Within DFT-r2SCAN, interstitial H in α-SnO [P4/nmm] (charge +1, C1 but nearly Cs symmetry, local vibrational mode: the 2nd highest of 3, a bend or wag of H across its bond to O) (remark: the structure may be metastable in r2SCAN) is found to have a ν_harm of 1035 cm-1 and a harmonic frequency with the defect's H replaced by D of 740 cm-1.
Within DFT-r2SCAN, an O atom (bonded to 1 In and 2 Ga; 3.00 Å from the defect) at an O vacancy (charge 0; the missing O was bonded to 2 In and 1 Ga; nearest metals In at 1.8 Å, Ga at 1.8 Å, In at 2.5 Å, Ga at 3.6 Å and Ga at 3.6 Å) in amorphous In-Ga oxide (In:Ga = 1:2) (remark: not checked against measurements; a learned potential made the glass; with the core hole its sign may differ) is found to have an O 1s binding energy shift without final-state effects, relative to the O average in the defect-free film of -0.05 eV and a ΔEB(O 1s, initial state) with respect to the same site in the defect-free cell of 0.26 eV.
One Kr atom in amorphous ZrSiO4 (at one cell's bottleneck, centred 1.65 Å from the nearest atom of the undisturbed glass, closest contact Kr to O 2.58 Å) was studied in rev-vdW-DF2 on r²SCAN+rVV10 geometries (remark: not checked against measurements; a learned potential made the glass; bonds of the glass change; what the saddle joins is unconfirmed), where its bottleneck energy of the easiest permeation path through the glass, relative to the permeant in vacuum equals 3.79 eV and its migration energy Em (deepest site to the peak of the lowest-barrier path across the glass) equals 3.69 eV.
the reaction AlH3(N(CH3)3)* → AlH3* + N(CH3)3* on Al/Ir-terminated IrAl(110) precovered with 15.6 Ir per nm² (cell cross-section 1.02 nm^2) was studied in harmonic transition-state theory on r²SCAN+rVV10//rev-vdW-DF2 (remark: the same calculation in rev-vdW-DF2 missed its lab check on clean surfaces' barriers; a bond is so stretched that an adsorbate may be little more than its pieces; an adsorbed state may be short-lived; it may split as it lands; no saddle, and the path may rise further; may be too fast, as any rise to the separated fragments isn't counted), where its log10 of the forward rate constant in s⁻¹ at 200 °C equals -8.9, its log10 of the forward rate constant in s⁻¹ at 300 °C equals -4.9 and its log10 of the forward rate constant in s⁻¹ at 400 °C equals -2.1.
Within RPBE ΔSCF on r²SCAN+rVV10 geometries, a C atom (bonded to H and 2 C, and to Ni of the surface; one of 2 alike) of intact adsorbed aniline on bare NiSi(010), in the setting Pnma, whose b is the shortest axis (coverage 0.89 per nm²) (remark: not checked against measurements; the thin slab distorts; the surface is metastable, as it has a lower form) is found to have a core-level C 1s binding-energy shift (relative to C bonded to H and 2 C in gaseous aniline, a mean over 2 such atoms, after adding the adsorbate-free surface's work function) of -0.82 eV.
the reaction SiH3N(CH3)2* → N(CH3)2* + SiH3* on Si-terminated NbSi2(10-12) precovered with 7.8 CH3 per nm² (1.53 nm² cell) was studied in harmonic transition-state theory on rev-vdW-DF2 (remark: this method missed its lab check on clean surfaces' barriers; the saddle has no imaginary mode on a rigid slab; the surface itself rearranges; the layer rearranges into a higher form than its reference, and a lower one may exist; may include a further rebuilding of the surface; may be too fast, as any rise to the separated fragments isn't counted), where its common logarithm of the reaction probability per surface collision from the gas phase at 300 °C, layer blocking not included equals -16.7.
a Si vacancy near the interface of SiO2 on 4H-SiC(1-100) (1.1 Å into the 4H-SiC from interface 2, at a site bonded to 3 C + 1 O) was studied in DFT-HSE06 (remark: one site in one model; shallow levels aren't counted; the defect moves or rebonds away from this site; includes a wider rearrangement of the stack; its rebonding leaves an atom further out short of a bond; a broken-symmetry spin state), where its stable charge state at the VBM of 4H-SiC equals 2 e and its equilibrium defect charge with EF aligned to the bottom of the conduction band of 4H-SiC equals -3 e.
the conversion of adsorbed dicarbonyl(cyclopentadienyl)ethylruthenium to Ru(CH3CH)Cp(CO)2* + H* on Ru(0001) precovered by 5.0 C2H5 per nm² (cell cross-section 1.59 nm^2) was studied in optB88-vdW//rev-vdW-DF2 (remark: the same calculation in rev-vdW-DF2 missed its lab check on clean surfaces' barriers; the layer rearranges into a higher form than its reference, and a lower one may exist; the search may have missed a lower arrangement of the layer), where its ETS − EIS, with the adsorbed reactant as initial state equals 0.70 eV.
Within r²SCAN+rVV10, the etch step (*Ge)(*GeH)2Ge• + ClF3(g) → (*Ge)(*GeH)2GeF + ClF2(g) (the dangling bond taking F from ClF3) on Ge(110):H (1 H per top Ge) (supercell cross-section 1.36 nm²) (remark: this method missed its lab check on barriers; a structure isn't fully relaxed; no saddle was found; other bonds change too; semilocal DFT tends to lower or remove radicals' barriers) is found to have an overall reaction barrier, taken as the greatest climb from any state to a later one on the energy profile including desorption of 2.02 eV.
Within DFT-HSE06, Pd_i (intralayer) in free-standing monolayer 2H-MoSe2 (remark: the same atoms are lower as another defect; such values missed their lab check) is found to have a (2+/1+) thermodynamic transition level above the valence band edge of -0.16 eV, a (2+/1+) thermodynamic transition level below the conduction band edge of 2.14 eV, a (+2/+1) charge transition level relative to the vacuum level of -5.89 eV, a (1+/0) thermodynamic transition level above the valence band edge of 0.62 eV, a (1+/0) thermodynamic transition level below the conduction band edge of 1.36 eV and a (+1/0) charge transition level relative to the vacuum level of -5.11 eV.
Within r²SCAN+rVV10, a free-standing Hf0.5Zr0.5O2 slab (parent phase: polar orthorhombic Pca21, orientation: (100), cation layers: 6) (c as polar axis, alternating Hf and Zr planes, 1×2 cell, no passivation, 2 In for Hf with 1 O vacancy per cell of 51 Å², dopants in the top cation layer at the face lower in vacuum level before doping) (remark: not checked against measurements; the doped film is only metastable) is found to have a mean doping-induced bond-vector change in cation layer 1 from the face with the higher pre-doping vacuum level of 0.00 Å, a mean doping-induced bond-vector change in cation layer 2 from the face with the higher pre-doping vacuum level of 0.01 Å, a mean doping-induced bond-vector change in cation layer 3 from the face with the higher pre-doping vacuum level of 0.01 Å, a mean doping-induced bond-vector change in cation layer 4 from the face with the higher pre-doping vacuum level of 0.03 Å, a mean doping-induced bond-vector change in cation layer 5 from the face with the higher pre-doping vacuum level of 0.14 Å and a mean doping-induced bond-vector change in cation layer 6 from the face with the higher pre-doping vacuum level of 0.50 Å.
Within r²SCAN+rVV10, the reaction Cl(g) + H* → HCl(g) (abstraction by a radical) at a surface C atom on H-covered C(110) diamond (periodic surface cell, 1.07 nm²) (remark: not checked against measurements) is found to have a ΔE_rxn from the separated reactants to the separated products of -0.42 eV.
Al(C2H5)2(dmap) adsorbed on Al-terminated Ni2Al3(10-11) (dmap: 1-dimethylamino-2-propoxide) was studied in rev-vdW-DF2, where its C–O bond distance in the adsorbate equals 1.44 Å and its longest intra-adsorbate C-N bond length equals 1.49 Å.
Within LAK on r²SCAN geometries, an O atom (bonded to 3 In and 1 Zn; 3.94 Å from the defect) at interstitial H (charge +1; as a hydroxyl; nearest metals Zn at 2.3 Å, Zn at 2.5 Å, Zn at 2.5 Å, Zn at 2.5 Å and In at 2.6 Å) in amorphous In-Zn-O with In:Zn = 1:3 (remark: such values missed their lab check; a learned potential made the glass) is found to have a ¹⁷O quadrupolar coupling constant C_Q of -1.91 MHz.
A substitutional gallium impurity at the hafnium site neighboring a substitutional nitrogen impurity at the oxygen site (GaHf–NO) in ordered Hf0.5Zr0.5O2 [Pc] (chemically ordered alloy, most stable configuration at every charge state) was studied in DD-r²SCAN (remark: not checked against measurements), where its relaxation volume of the defect with charge -2, electron chemical potential at the VBM equals 2.8 Å³, its V_rel (q = -2, EF = CBM) equals -1.5 Å³, its strain derivative of the defect formation energy, dE_f/dε, for biaxial tension in the (001) plane, q = -2, EF at the VBM equals -7 meV/% and its linear coefficient of E_f(ε) for uniaxial stress in the [100] direction, ε > 0 in tension, charge state -2, εF at the VBM equals 39 meV/%.
Within rev-vdW-DF2, the band of the Hf-O stretch of OH bonded to two Hf (mixed with the Hf-Cl stretch of Cl bonded to Hf; the lower in wavenumber of 2 such; one mode per cell) at the reacting site after the step O-HfCl3* + H2O → O-HfCl2(OH)* + HCl (earlier: HfCl4 binds at O-H and loses Cl as HCl) on amorphous HfO2 with 6.7 OH per nm² (1.2 nm² cell) (remark: such values missed their lab check in r2SCAN+rVV10; one small patch, and a learned potential made the glass; the product may have lower forms; less sure, as it couples to atoms that were held) is found to have a ν̃_harm of 333 cm-1.